Calculated properties

Q: What does rev-vdW-DF2 give for VCrSe2Te2 (P-6m2) ((0001)-plane biaxial strain: +3%)?
A: The magnetization M is 0.48 μB/atom.

Task: estimate the PBE+rVV10L result for Co8MoTaTi2 (P3m1).
Answer: magnetization M 0.40 μB/atom

As measured, Co2LaP2 (I4/mmm) has a saturation moment per atom of 0.16 μB.
Q: What does PBE give for ThCr2Si2-type Co2LaP2 (ferromagnetic)?
A: The magnetization M is 0.23 μB/atom.

Q: What does BLYP give for TiCr2Ge6 (C222) (-4.5% biaxial strain in the (001) plane, other dimensions held)?
A: The magnetization M is 0.22 μB/atom.

Experiment gives PtNi (disordered, Fm-3m) a saturation moment per atom of 0.25 μB (disordered, vibrating sample magnetometer).
Q: What does LDA give for L10 PtNi (P4/mmm) (ferromagnetic)?
A: The magnetization M is 0.24 μB/atom.

Q: What does PBEsol give for Bi2MnCa (P4/nmm) ((110)-plane biaxial strain: -1%)?
A: The magnetization M is 0.00 μB/atom.

Q: What does LDA give for Fe3SO6 (R3)?
A: The magnetization M is 0.40 μB/atom.

Experiment gives PtNi3 (Pm-3m) a saturation moment per atom of 0.415 μB (Cu3Au type, 0 K, ordered state).
Q: What does PBEsol give for L12 PtNi3 (Pm-3m)?
A: The magnetization M is 0.60 μB/atom.